Calculated properties

Calculations on tetragonal ScFeSr4O8 (space group P4/mmm) with r2SCAN yield a volume per atom of 14.0 Å³ per atom.
With r2SCAN+rVV10, we obtain for tetragonal Li7ONS (space group I4mm) a volume per atom of 10.0 Å³ per atom.